First-principles data

We ran r²SCAN on HSE06 geometries on the Y-Sr pair (Y_Hf–Sr_Hf) in ordered Hf0.5Zr0.5O2 (Pc, No. 7) (polar orthorhombic phase, Hf and Zr in alternate (001) planes, charge 0, spin 1/2, about C1 symmetry, nucleus: O with 2 Zr at 2.07 to 2.26 Å, 1 Hf at 2.15 Å and 1 O at 2.30 Å, 2.3 Å from the atom with the most spin) (remark: a lower, rearranged state exists) and found that its ¹⁷O quadrupole coupling constant is -3.88 MHz and its spin-up minus spin-down electron count in the atom's Voronoi cell is 0.274 electrons.
When the Hf-Ge pair (Hf_Si–Ge_Si) in quartz (SiO2) (P3_221, No. 154) (charge -1, spin 1/2, about C1 symmetry, nucleus: O with 1 Ge at 1.79 Å and 1 Hf at 1.92 Å, 1.79 Å from the atom with the most spin) is calculated with r²SCAN on HSE06 geometries (remark: a lower, rearranged state exists), the ¹⁷O quadrupole coupling constant is -3.62 MHz and the spin-up minus spin-down electron count in the atom's Voronoi cell is 0.025 electrons.
We ran r²SCAN on HSE06 geometries on the Mg-C pair (Mg_Hf–C_O) in monoclinic HfO2 (charge -1, spin 1/2, on the O site with 3 Hf at a mean 2.08 Å, about C1 symmetry, nucleus: O with 4 Hf at 2.15 to 2.22 Å, 2.65 Å from the atom with the most spin) (remark: this charge is never the stable one; the sign means little, as η is near 1) and found that its ¹⁷O quadrupole coupling constant is 0.94 MHz.
When the Ga-C pair (Ga_Al–C_Al) in α-Al2O3 (charge +2, spin 1/2, about C1 symmetry, nucleus: O with 4 Al at 1.88 to 2.04 Å, 2.43 Å from the atom with the most spin) is calculated with r²SCAN on HSE06 geometries, the ¹⁷O quadrupole coupling constant is -1.43 MHz and the spin-up minus spin-down electron count in the atom's Voronoi cell is 0.187 electrons.
We ran r²SCAN on HSE06 geometries on Ru on Zr's site in monoclinic ZrO2 (P21/c) (charge 0, spin 1, about C1 symmetry, nucleus: O with 1 Ru at 1.89 Å and 2 Zr at 2.11 to 2.21 Å, 1.89 Å from the atom with the most spin) and found that its ¹⁷O quadrupole coupling constant is -3.71 MHz and its spin-up minus spin-down electron count in the atom's Voronoi cell is 0.179 electrons.
We ran r²SCAN on HSE06 geometries on the vacancy-Hf pair (V_O–Hf_Ge) in hexagonal GeO2 (charge +1, spin 1/2, about C1 symmetry, nucleus: O with 2 Ge at 1.74 Å, 4.43 Å from the atom with the most spin) (remark: this charge is never the stable one) and found that its ¹⁷O quadrupole coupling constant is -7.36 MHz and its spin-up minus spin-down electron count in the atom's Voronoi cell is 0.007 electrons.
When the Zr-Zr pair (Zr_Y–Zr_Y) in cubic Y2O3 (charge -1, spin 1/2, on the Y site with 6 O at a mean 2.28 Å and the Y site with 6 O at a mean 2.28 Å, about C1 symmetry, nucleus: O with 1 Zr at 2.17 Å and 3 Y at 2.26 to 2.31 Å, 2.17 Å from the atom with the most spin) is calculated with r²SCAN on HSE06 geometries, the ¹⁷O quadrupole coupling constant is -1.08 MHz and the spin-up minus spin-down electron count in the atom's Voronoi cell is 0.056 electrons.
We ran r²SCAN on HSE06 geometries on the H-La pair (H_i–La_Zr) in ZrSiO4 (I4_1/amd, No. 141) (charge +1, spin 1/2, about C1 symmetry, nucleus: O with 1 Si at 1.60 Å, 1 Zr at 2.19 Å and 1 La at 2.40 Å, 2.6 Å from the atom with the most spin) (remark: this charge is never the stable one) and found that its ¹⁷O quadrupole coupling constant is -3.39 MHz and its spin-up minus spin-down electron count in the atom's Voronoi cell is 0.051 electrons.
When the F-Al pair (F_O–Al_Si) in hafnon (HfSiO4) (charge -1, spin 1/2, about Cs symmetry, nucleus: O with 1 Si at 1.63 Å and 2 Hf at 2.11 to 2.25 Å, 4.35 Å from the atom with the most spin, mean of 2 alike) is calculated with PBEsol on HSE06 geometries (remark: this charge is never the stable one; the sign means little, as η is near 1), the ¹⁷O quadrupole coupling constant is -2.58 MHz.
We ran DD-PBE0 on HSE06 geometries on Os on Ti's site in rutile TiO2 (P42/mnm) (charge +3, spin 1/2, about D2h symmetry, nucleus: O with 3 Ti at 1.93 to 2.00 Å, 3.5 Å from the atom with the most spin, mean of 4 alike) (remark: the sign means little, as η is near 1) and found that its ¹⁷O quadrupole coupling constant is 1.28 MHz.
We ran r²SCAN on HSE06 geometries on Ca on Ga's site next to interstitial H in beta-Ga2O3 (C2/m) (charge +1, spin 1/2, on the Ga site with 6 O at a mean 2.00 Å, about C1 symmetry, nucleus: O with 3 Ga at 1.86 to 1.95 Å, 2.77 Å from the atom with the most spin) and found that its ¹⁷O quadrupole coupling constant is 6.16 MHz and its spin-up minus spin-down electron count in the atom's Voronoi cell is 0.056 electrons.